Relaxed structures from a DFT study of the reaction N-SiH2(NEt2)* + NH3 + NH3 → N-SiH2(NH2)* + HNEt2 + NH3 (co-reactant's ligand exchange; following N-H* + SiH2(NEt2)2 → N-SiH2(NEt2)* + HNEt2; the grafted Si is bonded to one NH of the surface) on β-Si3N4(0001) with 6.0 NH2 and 6.0 NH per nm²

They can include metastable forms, forms that only their symmetry keeps from distorting, and reference structures, such as a clean host or a free molecule. Many lattices were held, and may come from another functional. Learned potentials proposed many of the starting structures, and made any amorphous part.

A slab (4 C, 62 H, 72 N and 46 Si atoms), relaxed in r2SCAN+rVV10 with the first 60 atoms held:
184
Lattice="13.1581 0 0 -6.5791 11.3953 0 0 0 27.5" pbc="T T F"
H 10.907 0.976 6
H 6.859 1.361 6
H 1.971 1.461 6
H 4.328 4.775 6
H 0.28 5.159 6
H 8.55 5.26 6
H -2.251 8.573 6
H 6.859 8.958 6
H 1.971 9.058 6
H 4.546 1.866 6.36
H -0.657 2.727 6.36
H 9.269 3.005 6.359
H -2.033 5.664 6.36
H 5.922 6.525 6.36
H 2.689 6.803 6.359
H 4.546 9.463 6.36
H -0.657 10.323 6.36
H -3.89 10.602 6.359
N 8.772 0 7.197
Si 10.487 0.212 7.197
Si 7.731 1.379 7.197
Si 1.52 2.207 7.197
N -0.203 2.392 7.197
N 4.609 2.426 7.197
N 8.752 2.779 7.197
N 2.193 3.798 7.197
Si 3.908 4.011 7.197
Si 1.152 5.177 7.197
Si 8.099 6.006 7.197
N -1.97 6.225 7.197
N 6.376 6.191 7.197
N 2.173 6.577 7.197
N -4.386 7.597 7.197
Si -2.672 7.809 7.197
Si 7.731 8.975 7.197
Si 1.52 9.804 7.197
N -0.203 9.989 7.197
N 4.609 10.023 7.197
N -4.406 10.375 7.197
N 4.386 0 8.649
N 10.985 1.02 8.649
N 1.97 1.372 8.649
N 6.783 1.406 8.649
Si 5.059 1.591 8.649
Si -1.152 2.42 8.649
Si 9.251 3.586 8.649
N -2.193 3.799 8.649
N 4.406 4.818 8.649
N 0.203 5.205 8.649
N 8.549 5.171 8.649
Si -1.52 5.389 8.649
Si 5.427 6.218 8.649
Si 2.672 7.384 8.649
N 4.386 7.597 8.649
N -2.173 8.617 8.649
N 1.97 8.969 8.649
N 6.782 9.003 8.649
Si 5.059 9.188 8.649
Si -1.152 10.017 8.649
Si -3.908 11.183 8.649
Si 10.493 0.199 10.103
Si 7.741 1.389 10.101
Si 1.503 2.208 10.101
N -0.221 2.39 10.095
N 4.618 2.416 10.091
N 8.763 2.791 10.092
N 2.192 3.799 10.131
Si 3.913 3.998 10.1
Si 1.159 5.191 10.102
Si 8.085 6.006 10.102
N -1.962 6.21 10.094
N 6.359 6.191 10.096
N 2.182 6.593 10.097
N -4.387 7.597 10.131
Si -2.665 7.795 10.099
Si 7.737 8.987 10.101
Si 1.506 9.802 10.108
N -0.218 9.986 10.09
N 4.617 10.007 10.098
N -4.402 10.389 10.091
N 2.194 11.392 10.131
Si 5.085 1.584 11.547
Si -1.17 10.008 11.542
Si -3.908 11.204 11.545
N 4.385 0.003 11.624
N 10.991 0.995 11.559
N 1.947 1.375 11.554
N 6.801 1.425 11.55
Si -1.166 2.403 11.557
Si 9.245 3.599 11.556
N -2.193 3.796 11.644
N 4.41 4.8 11.557
N 0.218 5.225 11.559
N 8.529 5.174 11.557
Si -1.504 5.382 11.555
Si 5.415 6.206 11.555
Si 2.666 7.403 11.56
N -2.168 8.597 11.55
N 1.938 8.969 11.575
N 6.795 9.02 11.559
Si 5.073 9.185 11.561
N 4.386 7.597 11.652
N -0.157 2.425 12.937
N 4.556 2.438 12.923
N 8.753 2.726 12.935
N -2.022 6.245 12.934
N 6.419 6.22 12.939
N 2.196 6.511 12.946
N -0.179 10.043 12.922
N 4.556 10.043 12.948
N -4.38 10.322 12.926
Si 10.467 0.226 13.026
Si 7.718 1.368 13.028
Si 1.536 2.206 13.017
Si 3.897 4.005 13.007
Si 1.146 5.157 13.021
Si 8.116 6.006 13.021
Si -2.681 7.819 13.011
Si 7.742 8.969 13.007
Si 1.507 9.814 13.04
N 2.194 3.795 13.181
N -4.387 7.597 13.179
N 2.186 11.392 13.183
H 4.157 1.804 13.615
H 9.503 2.68 13.627
H -0.496 3.104 13.62
H -2.441 5.613 13.618
H 2.969 6.435 13.607
H 6.071 6.876 13.636
H -3.615 10.266 13.601
H -0.521 10.731 13.594
H 4.204 9.411 13.665
N 10.919 1.138 14.42
N 6.746 1.301 14.425
N 2.098 1.369 14.423
N 4.372 4.859 14.443
N 0.144 5.099 14.426
N 8.671 5.176 14.428
H 1.826 7.949 14.368
N -2.228 8.722 14.41
N 6.769 8.974 14.444
H 1.8 0.408 14.534
H 11.902 1.351 14.526
H 5.372 5.01 14.531
H -0.523 5.851 14.543
H -1.244 8.938 14.508
N 1.892 8.958 14.482
H 6.154 9.776 14.539
H 6.054 1.997 14.648
H 8.374 4.218 14.557
H 7.053 0.722 15.201
H 10.525 0.777 15.28
H 1.992 1.888 15.286
H 4.016 4.404 15.277
H 0.649 4.922 15.285
H 8.6 5.707 15.287
H -2.622 8.383 15.279
H 7.339 8.871 15.277
H 5.252 7.963 15.464
H 4.211 6.717 15.597
H -1.622 11.181 15.757
N 4.411 7.652 15.949
Si 2.204 9.502 16.071
H 3.473 10.255 16.244
H -0.396 9.16 16.53
N 1.019 10.678 16.63
C -1.472 10.995 16.822
H 8.868 0.91 16.909
H 4.632 7.576 16.94
H 2.054 8.346 16.999
C -0.258 10.106 17.069
H -2.374 10.511 17.21
H 5.202 0.565 17.328
C 8.078 0.388 17.461
H 7.272 1.124 17.582
H -0.221 9.831 18.137
H 3.274 8.168 18.676
H 2.911 10.74 18.735
C 2.03 11.382 18.837
N 4.107 7.876 19.181
H 8.901 0.869 19.414
H 1.281 10.838 19.418
H 3.829 7.099 19.771
H 4.351 8.637 19.806

A slab (4 C, 62 H, 72 N and 46 Si atoms), relaxed in r2SCAN+rVV10 with the first 60 atoms held:
184
Lattice="13.1581 0 0 -6.5791 11.3953 0 0 0 27.5" pbc="T T F"
H 10.907 0.976 6
H 6.859 1.361 6
H 1.971 1.461 6
H 4.328 4.775 6
H 0.28 5.159 6
H 8.55 5.26 6
H -2.251 8.573 6
H 6.859 8.958 6
H 1.971 9.058 6
H 4.546 1.866 6.36
H -0.657 2.727 6.36
H 9.269 3.005 6.359
H -2.033 5.664 6.36
H 5.922 6.525 6.36
H 2.689 6.803 6.359
H 4.546 9.463 6.36
H -0.657 10.323 6.36
H -3.89 10.602 6.359
N 8.772 0 7.197
Si 10.487 0.212 7.197
Si 7.731 1.379 7.197
Si 1.52 2.207 7.197
N -0.203 2.392 7.197
N 4.609 2.426 7.197
N 8.752 2.779 7.197
N 2.193 3.798 7.197
Si 3.908 4.011 7.197
Si 1.152 5.177 7.197
Si 8.099 6.006 7.197
N -1.97 6.225 7.197
N 6.376 6.191 7.197
N 2.173 6.577 7.197
N -4.386 7.597 7.197
Si -2.672 7.809 7.197
Si 7.731 8.975 7.197
Si 1.52 9.804 7.197
N -0.203 9.989 7.197
N 4.609 10.023 7.197
N -4.406 10.375 7.197
N 4.386 0 8.649
N 10.985 1.02 8.649
N 1.97 1.372 8.649
N 6.783 1.406 8.649
Si 5.059 1.591 8.649
Si -1.152 2.42 8.649
Si 9.251 3.586 8.649
N -2.193 3.799 8.649
N 4.406 4.818 8.649
N 0.203 5.205 8.649
N 8.549 5.171 8.649
Si -1.52 5.389 8.649
Si 5.427 6.218 8.649
Si 2.672 7.384 8.649
N 4.386 7.597 8.649
N -2.173 8.617 8.649
N 1.97 8.969 8.649
N 6.782 9.003 8.649
Si 5.059 9.188 8.649
Si -1.152 10.017 8.649
Si -3.908 11.183 8.649
Si 10.493 0.2 10.103
Si 7.741 1.389 10.101
Si 1.503 2.209 10.101
N -0.221 2.391 10.095
N 4.618 2.416 10.09
N 8.763 2.791 10.093
N 2.192 3.8 10.132
Si 3.913 3.998 10.1
Si 1.159 5.191 10.103
Si 8.085 6.006 10.102
N -1.962 6.21 10.094
N 6.36 6.191 10.096
N 2.183 6.593 10.098
N -4.387 7.597 10.132
Si -2.665 7.795 10.099
Si 7.737 8.987 10.101
Si 1.506 9.802 10.108
N -0.218 9.985 10.09
N 4.617 10.008 10.098
N -4.402 10.389 10.091
N 2.194 11.392 10.132
N 6.8 1.425 11.549
Si 5.084 1.583 11.546
Si -1.17 10.008 11.542
Si -3.908 11.204 11.545
N 4.385 0.003 11.624
N 10.991 0.995 11.56
N 1.946 1.375 11.554
Si -1.166 2.404 11.558
Si 9.245 3.6 11.556
N -2.193 3.796 11.645
N 4.411 4.8 11.557
N 0.218 5.226 11.56
N 8.528 5.175 11.557
Si -1.504 5.382 11.555
Si 5.415 6.207 11.555
Si 2.667 7.403 11.56
N -2.168 8.597 11.55
N 1.938 8.969 11.575
N 6.795 9.021 11.559
Si 5.073 9.186 11.561
N 4.386 7.598 11.652
N -0.157 2.427 12.937
N 4.553 2.437 12.921
N 8.751 2.727 12.935
N -2.023 6.245 12.935
N 6.419 6.222 12.94
N 2.198 6.511 12.946
N -0.179 10.043 12.923
N 4.555 10.044 12.947
N -4.38 10.323 12.926
Si 10.466 0.226 13.026
Si 7.717 1.369 13.027
Si 1.536 2.206 13.017
Si 3.898 4.004 13.007
Si 1.147 5.158 13.022
Si 8.116 6.007 13.021
Si -2.682 7.819 13.011
Si 7.741 8.97 13.008
Si 1.508 9.814 13.04
N 2.194 3.795 13.182
N -4.387 7.597 13.179
N 2.185 11.393 13.184
H 4.152 1.802 13.612
H 9.5 2.681 13.628
H -0.495 3.107 13.619
H -2.444 5.613 13.618
H 2.971 6.436 13.608
H 6.072 6.88 13.635
H -3.615 10.266 13.601
H -0.521 10.733 13.592
H 4.202 9.412 13.664
N 10.919 1.137 14.42
N 6.74 1.302 14.421
N 2.099 1.37 14.423
N 4.38 4.851 14.445
N 0.146 5.104 14.427
N 8.67 5.176 14.428
H 1.833 7.949 14.365
N -2.229 8.725 14.409
N 6.77 8.977 14.446
H 1.8 0.409 14.534
H 11.902 1.353 14.524
H 5.38 5.013 14.517
H -0.525 5.854 14.538
H -1.245 8.946 14.499
N 1.897 8.958 14.48
H 6.153 9.778 14.537
H 6.051 2 14.643
H 8.371 4.218 14.557
H 7.045 0.722 15.198
H 10.528 0.775 15.281
H 1.993 1.89 15.285
H 4.047 4.378 15.278
H 0.654 4.939 15.288
H 8.597 5.706 15.287
H -2.613 8.38 15.279
H 7.34 8.879 15.28
H 5.25 7.96 15.466
H 4.219 6.705 15.594
H -1.626 11.234 15.81
N 4.411 7.64 15.95
Si 2.2 9.499 16.072
H 3.468 10.249 16.258
H -0.409 9.163 16.488
N 1.009 10.67 16.627
H 8.887 0.873 16.914
H 4.635 7.559 16.94
C -1.479 10.985 16.863
H 2.044 8.339 16.994
C -0.263 10.087 17.061
H -2.38 10.474 17.217
C 8.05 0.4 17.441
H 5.189 0.523 17.429
H 7.263 1.165 17.482
H -0.215 9.769 18.117
H 3.265 8.168 18.65
H 2.758 10.75 18.839
C 8.487 0.043 18.86
N 4.086 7.892 19.184
H 8.791 0.94 19.408
H 1.102 10.963 19.426
H 3.787 7.153 19.811
H 4.332 8.683 19.768

A slab (4 C, 62 H, 72 N and 46 Si atoms), relaxed in r2SCAN+rVV10 with the first 60 atoms held:
184
Lattice="13.1581 0 0 -6.5791 11.3953 0 0 0 27.5" pbc="T T F"
H 10.907 0.976 6
H 6.859 1.361 6
H 1.971 1.461 6
H 4.328 4.775 6
H 0.28 5.159 6
H 8.55 5.26 6
H -2.251 8.573 6
H 6.859 8.958 6
H 1.971 9.058 6
H 4.546 1.866 6.36
H -0.657 2.727 6.36
H 9.269 3.005 6.359
H -2.033 5.664 6.36
H 5.922 6.525 6.36
H 2.689 6.803 6.359
H 4.546 9.463 6.36
H -0.657 10.323 6.36
H -3.89 10.602 6.359
N 8.772 0 7.197
Si 10.487 0.212 7.197
Si 7.731 1.379 7.197
Si 1.52 2.207 7.197
N -0.203 2.392 7.197
N 4.609 2.426 7.197
N 8.752 2.779 7.197
N 2.193 3.798 7.197
Si 3.908 4.011 7.197
Si 1.152 5.177 7.197
Si 8.099 6.006 7.197
N -1.97 6.225 7.197
N 6.376 6.191 7.197
N 2.173 6.577 7.197
N -4.386 7.597 7.197
Si -2.672 7.809 7.197
Si 7.731 8.975 7.197
Si 1.52 9.804 7.197
N -0.203 9.989 7.197
N 4.609 10.023 7.197
N -4.406 10.375 7.197
N 4.386 0 8.649
N 10.985 1.02 8.649
N 1.97 1.372 8.649
N 6.783 1.406 8.649
Si 5.059 1.591 8.649
Si -1.152 2.42 8.649
Si 9.251 3.586 8.649
N -2.193 3.799 8.649
N 4.406 4.818 8.649
N 0.203 5.205 8.649
N 8.549 5.171 8.649
Si -1.52 5.389 8.649
Si 5.427 6.218 8.649
Si 2.672 7.384 8.649
N 4.386 7.597 8.649
N -2.173 8.617 8.649
N 1.97 8.969 8.649
N 6.782 9.003 8.649
Si 5.059 9.188 8.649
Si -1.152 10.017 8.649
Si -3.908 11.183 8.649
N 8.773 0 10.13
Si 10.493 0.202 10.103
Si 7.739 1.389 10.103
Si 1.505 2.207 10.102
N -0.219 2.391 10.093
N 4.621 2.414 10.096
N 8.758 2.792 10.094
N 2.194 3.797 10.133
Si 3.915 3.997 10.101
Si 1.159 5.188 10.1
Si 8.086 6.004 10.103
N -1.964 6.211 10.093
N 6.36 6.191 10.096
N 2.181 6.589 10.091
N -4.386 7.595 10.135
Si -2.664 7.798 10.102
Si 7.739 8.985 10.099
Si 1.507 9.804 10.105
N -0.218 9.988 10.091
N 4.619 10.01 10.094
N -4.399 10.388 10.093
Si 2.663 7.404 11.549
Si -3.906 11.2 11.55
N 4.388 0.003 11.64
N 10.994 1 11.557
N 1.95 1.372 11.555
N 6.8 1.417 11.558
Si 5.083 1.587 11.557
Si -1.164 2.409 11.554
Si 9.242 3.594 11.561
N 10.961 3.796 11.647
N 4.415 4.8 11.557
N 0.211 5.209 11.551
N 8.525 5.17 11.56
Si -1.508 5.382 11.553
Si 5.415 6.208 11.554
N -2.169 8.601 11.554
N 1.951 8.974 11.558
N 6.794 9.014 11.556
Si 5.072 9.184 11.552
Si -1.16 10.008 11.552
N 4.386 7.597 11.653
N -0.153 2.433 12.932
N 4.565 2.452 12.938
N 8.756 2.712 12.942
N -2.023 6.249 12.934
N 6.421 6.22 12.94
N 2.184 6.484 12.902
N -0.157 10.026 12.927
N 4.568 10.049 12.935
N -4.39 10.32 12.932
Si 10.48 0.23 13.026
Si 7.728 1.345 13.027
Si 1.537 2.201 13.019
Si 3.893 4.021 13.012
Si 1.141 5.143 13.01
Si 8.118 6.005 13.023
Si -2.68 7.825 13.017
Si 7.734 8.964 13.005
Si 1.535 9.795 13.045
N 2.194 3.787 13.186
N 8.768 7.597 13.188
N 2.203 11.38 13.189
H 4.147 1.816 13.62
H 9.515 2.66 13.625
H -0.488 3.117 13.614
H -2.438 5.616 13.619
H 2.889 6.511 13.633
H 6.073 6.881 13.631
H 4.189 9.425 13.643
H -3.623 10.258 13.604
H -0.498 10.695 13.619
H 1.44 7.951 14.311
N 10.942 1.144 14.417
N 6.722 1.271 14.425
N 2.096 1.366 14.425
N 0.147 5.103 14.422
N 8.673 5.171 14.427
N -2.238 8.732 14.417
N 1.9 8.852 14.425
N 6.743 8.982 14.447
H 1.807 0.403 14.537
H 11.923 1.387 14.474
N 4.364 4.895 14.453
H 5.37 5.009 14.534
H -0.526 5.852 14.526
H -1.26 8.969 14.53
H 6.172 9.822 14.513
H 6.058 2.016 14.58
H 8.393 4.209 14.557
H 10.634 0.697 15.273
H 7.191 0.992 15.277
H 1.99 1.887 15.285
H 4.009 4.417 15.277
H 0.662 4.962 15.283
H 8.639 5.698 15.289
H -2.636 8.402 15.287
H 7.333 8.91 15.271
H 5.113 8.158 15.393
H 4.12 6.844 15.584
H 3.627 10.076 15.712
N 4.315 7.789 15.929
Si 2.648 8.941 15.99
H 8.934 0.285 16.398
H 2.05 7.648 16.554
H -0.439 8.627 16.687
H 4.593 7.728 16.92
H -0.729 10.299 17.178
N 1.971 9.856 17.348
C 2.054 11.31 17.385
C -0.454 9.304 17.544
H 7.635 0.339 17.576
H 10.627 0.087 18.19
H -1.231 8.969 18.24
C 0.924 9.312 18.202
C 9.616 0.435 18.428
H 9.629 1.53 18.458
H 1.187 8.281 18.467
H 3.612 8.947 18.612
N 4.364 8.313 18.895
H 0.89 9.88 19.143
H 9.359 0.07 19.427
H 5.019 8.856 19.447
H 3.953 7.629 19.521

A slab (4 C, 62 H, 72 N and 46 Si atoms), relaxed in r2SCAN+rVV10 with the first 60 atoms held:
184
Lattice="13.1581 0 0 -6.5791 11.3953 0 0 0 27.5" pbc="T T F"
H 10.907 0.976 6
H 6.859 1.361 6
H 1.971 1.461 6
H 4.328 4.775 6
H 0.28 5.159 6
H 8.55 5.26 6
H -2.251 8.573 6
H 6.859 8.958 6
H 1.971 9.058 6
H 4.546 1.866 6.36
H -0.657 2.727 6.36
H 9.269 3.005 6.359
H -2.033 5.664 6.36
H 5.922 6.525 6.36
H 2.689 6.803 6.359
H 4.546 9.463 6.36
H -0.657 10.323 6.36
H -3.89 10.602 6.359
N 8.772 0 7.197
Si 10.487 0.212 7.197
Si 7.731 1.379 7.197
Si 1.52 2.207 7.197
N -0.203 2.392 7.197
N 4.609 2.426 7.197
N 8.752 2.779 7.197
N 2.193 3.798 7.197
Si 3.908 4.011 7.197
Si 1.152 5.177 7.197
Si 8.099 6.006 7.197
N -1.97 6.225 7.197
N 6.376 6.191 7.197
N 2.173 6.577 7.197
N -4.386 7.597 7.197
Si -2.672 7.809 7.197
Si 7.731 8.975 7.197
Si 1.52 9.804 7.197
N -0.203 9.989 7.197
N 4.609 10.023 7.197
N -4.406 10.375 7.197
N 4.386 0 8.649
N 10.985 1.02 8.649
N 1.97 1.372 8.649
N 6.783 1.406 8.649
Si 5.059 1.591 8.649
Si -1.152 2.42 8.649
Si 9.251 3.586 8.649
N -2.193 3.799 8.649
N 4.406 4.818 8.649
N 0.203 5.205 8.649
N 8.549 5.171 8.649
Si -1.52 5.389 8.649
Si 5.427 6.218 8.649
Si 2.672 7.384 8.649
N 4.386 7.597 8.649
N -2.173 8.617 8.649
N 1.97 8.969 8.649
N 6.782 9.003 8.649
Si 5.059 9.188 8.649
Si -1.152 10.017 8.649
Si -3.908 11.183 8.649
N 8.773 0 10.13
Si 10.493 0.202 10.103
Si 7.739 1.389 10.103
Si 1.505 2.207 10.101
N -0.219 2.392 10.093
N 4.621 2.414 10.096
N 8.759 2.793 10.095
N 2.194 3.798 10.135
Si 3.915 3.997 10.101
Si 1.159 5.188 10.1
Si 8.086 6.004 10.103
N -1.963 6.211 10.094
N 6.36 6.191 10.096
N 2.181 6.589 10.091
N -4.386 7.595 10.135
Si -2.664 7.798 10.101
Si 7.739 8.985 10.099
Si 1.507 9.804 10.105
N -0.218 9.988 10.091
N 4.619 10.011 10.094
N -4.399 10.388 10.093
Si 2.663 7.404 11.549
Si -3.906 11.2 11.55
N 4.389 0.003 11.642
N 10.994 1.001 11.556
N 1.95 1.373 11.555
N 6.8 1.418 11.558
Si 5.083 1.587 11.557
Si -1.164 2.41 11.554
Si 9.242 3.595 11.561
N 10.961 3.797 11.648
N 4.415 4.8 11.557
N 0.21 5.209 11.551
N 8.526 5.171 11.561
Si -1.508 5.383 11.554
Si 5.414 6.208 11.554
N -2.169 8.602 11.555
N 1.952 8.975 11.557
N 6.794 9.014 11.555
Si 5.072 9.184 11.552
Si -1.159 10.008 11.553
N 4.386 7.597 11.653
N -0.153 2.436 12.932
N 4.564 2.451 12.939
N 8.756 2.713 12.942
N 6.42 6.221 12.94
N -2.023 6.25 12.935
N 2.184 6.486 12.901
N -0.156 10.026 12.927
N 4.569 10.05 12.934
N -4.391 10.321 12.933
Si 10.482 0.231 13.026
Si 7.728 1.346 13.026
Si 1.537 2.202 13.018
Si 3.893 4.021 13.012
Si 1.141 5.144 13.011
Si 8.118 6.006 13.023
Si -2.681 7.826 13.018
Si 7.734 8.966 13.005
Si 1.536 9.795 13.045
N 2.195 3.788 13.188
N 8.768 7.598 13.19
N 2.204 11.381 13.188
H 4.145 1.815 13.619
H 9.516 2.659 13.624
H -0.488 3.12 13.612
H -2.436 5.617 13.621
H 2.885 6.516 13.636
H 6.074 6.885 13.629
H 4.194 9.428 13.645
H -3.622 10.259 13.604
H -0.496 10.696 13.619
H 1.43 7.958 14.321
N 10.946 1.145 14.415
N 6.721 1.27 14.424
N 2.092 1.367 14.426
N 0.15 5.107 14.425
N 8.67 5.173 14.428
N -2.24 8.736 14.416
N 1.902 8.855 14.426
N 6.741 8.983 14.446
H 1.802 0.404 14.536
H 11.927 1.39 14.468
N 4.366 4.893 14.453
H 5.372 5.008 14.532
H -0.519 5.859 14.528
H -1.263 8.974 14.529
H 6.166 9.82 14.509
H 6.056 2.015 14.578
H 8.389 4.209 14.551
H 10.643 0.699 15.274
H 7.188 0.989 15.276
H 1.977 1.889 15.286
H 4.013 4.415 15.277
H 0.67 4.97 15.284
H 8.616 5.698 15.29
H -2.64 8.409 15.286
H 7.331 8.919 15.271
H 5.122 8.14 15.384
H 4.12 6.829 15.558
H 3.658 10.062 15.689
N 4.32 7.769 15.913
Si 2.668 8.94 15.983
H 8.948 0.295 16.352
H 2.059 7.657 16.56
H -0.417 8.695 16.67
H 4.594 7.694 16.904
H -0.674 10.375 17.151
N 2.013 9.874 17.338
C 2.122 11.329 17.357
C -0.423 9.377 17.524
H 7.723 0.375 17.603
H 10.739 0.06 18.05
H -1.213 9.061 18.216
C 0.95 9.358 18.191
C 9.753 0.441 18.336
H 9.798 1.535 18.348
H 1.19 8.324 18.464
H 3.634 8.908 18.602
N 4.357 8.236 18.875
H 0.924 9.933 19.128
H 9.54 0.097 19.353
H 3.905 7.538 19.455
H 5.016 8.728 19.469

A slab (4 C, 62 H, 72 N and 46 Si atoms), relaxed in r2SCAN+rVV10 with the first 60 atoms held:
184
Lattice="13.1581 0 0 -6.5791 11.3953 0 0 0 27.5" pbc="T T F"
H 10.907 0.976 6
H 6.859 1.361 6
H 1.971 1.461 6
H 4.328 4.775 6
H 0.28 5.159 6
H 8.55 5.26 6
H -2.251 8.573 6
H 6.859 8.958 6
H 1.971 9.058 6
H 4.546 1.866 6.36
H -0.657 2.727 6.36
H 9.269 3.005 6.359
H -2.033 5.664 6.36
H 5.922 6.525 6.36
H 2.689 6.803 6.359
H 4.546 9.463 6.36
H -0.657 10.323 6.36
H -3.89 10.602 6.359
N 8.772 0 7.197
Si 10.487 0.212 7.197
Si 7.731 1.379 7.197
Si 1.52 2.207 7.197
N -0.203 2.392 7.197
N 4.609 2.426 7.197
N 8.752 2.779 7.197
N 2.193 3.798 7.197
Si 3.908 4.011 7.197
Si 1.152 5.177 7.197
Si 8.099 6.006 7.197
N -1.97 6.225 7.197
N 6.376 6.191 7.197
N 2.173 6.577 7.197
N -4.386 7.597 7.197
Si -2.672 7.809 7.197
Si 7.731 8.975 7.197
Si 1.52 9.804 7.197
N -0.203 9.989 7.197
N 4.609 10.023 7.197
N -4.406 10.375 7.197
N 4.386 0 8.649
N 10.985 1.02 8.649
N 1.97 1.372 8.649
N 6.783 1.406 8.649
Si 5.059 1.591 8.649
Si -1.152 2.42 8.649
Si 9.251 3.586 8.649
N -2.193 3.799 8.649
N 4.406 4.818 8.649
N 0.203 5.205 8.649
N 8.549 5.171 8.649
Si -1.52 5.389 8.649
Si 5.427 6.218 8.649
Si 2.672 7.384 8.649
N 4.386 7.597 8.649
N -2.173 8.617 8.649
N 1.97 8.969 8.649
N 6.782 9.003 8.649
Si 5.059 9.188 8.649
Si -1.152 10.017 8.649
Si -3.908 11.183 8.649
N 8.774 0 10.13
Si 10.493 0.201 10.103
Si 7.74 1.389 10.101
Si 1.504 2.209 10.101
N -0.22 2.39 10.094
N 4.62 2.415 10.093
N 8.76 2.793 10.094
N 2.194 3.799 10.133
Si 3.915 3.998 10.102
Si 1.16 5.19 10.101
Si 8.084 6.004 10.103
N -1.962 6.21 10.095
N 6.359 6.191 10.096
N 2.18 6.592 10.094
N -4.386 7.594 10.133
Si -2.664 7.796 10.101
Si 7.739 8.985 10.099
Si 1.508 9.803 10.108
N -0.218 9.987 10.089
N 4.62 10.011 10.095
N -4.4 10.387 10.091
Si -1.166 10.01 11.545
Si -3.908 11.202 11.545
N 4.385 0.004 11.63
N 10.991 0.998 11.559
N 1.947 1.373 11.553
N 6.8 1.42 11.555
Si 5.081 1.586 11.551
Si -1.165 2.406 11.556
Si 9.244 3.597 11.559
N 10.963 3.797 11.647
N 4.416 4.797 11.559
N 0.215 5.21 11.554
N 8.525 5.172 11.56
Si -1.504 5.382 11.554
Si 5.413 6.208 11.556
Si 2.663 7.405 11.556
N 4.385 7.598 11.647
N -2.168 8.6 11.554
N 1.948 8.977 11.567
N 6.798 9.014 11.557
Si 5.076 9.182 11.553
N -0.156 2.429 12.936
N 4.56 2.443 12.932
N 8.76 2.713 12.939
N -2.02 6.247 12.936
N 6.418 6.225 12.942
N 2.186 6.496 12.914
N -0.171 10.04 12.921
N 4.573 10.049 12.936
N -4.384 10.322 12.928
Si 10.477 0.224 13.027
Si 7.729 1.349 13.019
Si 1.536 2.203 13.017
Si 3.898 4.016 13.015
Si 1.149 5.15 13.014
Si 8.114 6.009 13.021
Si -2.678 7.823 13.016
Si 7.739 8.967 13.007
Si 1.517 9.8 13.049
N 2.196 3.788 13.185
N -4.385 7.597 13.187
N 2.198 11.38 13.189
H 4.144 1.808 13.614
H 9.52 2.658 13.621
H -0.487 3.117 13.615
H -2.442 5.615 13.617
H 6.058 6.874 13.64
H -3.623 10.271 13.606
H -0.516 10.712 13.607
H 2.87 6.554 13.665
H 4.281 9.422 13.68
N 10.931 1.135 14.425
N 6.724 1.292 14.421
N 2.093 1.365 14.424
N 0.151 5.101 14.426
N 8.67 5.172 14.426
H 1.252 8.011 14.378
N -2.228 8.722 14.424
N 6.763 8.975 14.448
H 1.792 0.406 14.538
H 11.913 1.372 14.495
H 8.382 4.208 14.539
N 4.37 4.872 14.452
H 5.369 5.02 14.549
H -0.527 5.845 14.522
H -1.245 8.941 14.531
N 1.785 8.875 14.472
H 6.063 2.044 14.56
H 6.193 9.809 14.556
H 10.608 0.682 15.274
H 7.213 1.05 15.273
H 1.988 1.891 15.282
H 3.997 4.428 15.284
H 0.676 4.98 15.284
H 8.589 5.693 15.289
H -2.617 8.36 15.286
H 7.331 8.836 15.277
H 5.078 8.173 15.506
H 3.484 10.098 15.667
H 4.141 6.845 15.798
Si 2.773 8.778 15.899
N 4.249 7.837 15.993
H 0.097 10.232 16.104
H 1.942 7.659 16.536
H 9.07 0.25 16.932
C -0.109 10.412 17.162
H -1.158 10.169 17.35
H 6.597 0.085 17.362
H 4.754 10.63 17.426
N 2.223 9.722 17.715
H 0.562 8.5 17.889
C 2.696 11.112 17.868
C 0.789 9.559 18.036
H 4.272 7.639 18.117
H 11.1 0.803 18.221
C 4.178 11.161 18.187
H 2.754 9.121 18.373
H 8.701 0.213 18.662
N 3.942 7.74 19.086
H 0.632 9.793 19.099
H 4.383 10.698 19.156
H 3.512 6.859 19.349
H 4.755 7.86 19.68
